formula  space group  functional  remark  E_form [eV per atom]
LiBaBiI₅Cl  P1  DFT-PBEsol  -  -1.3
RhPoBr  C2/m  r2SCAN+rVV10  doubtful: it includes the strain energy of another functional's geometry  -0.5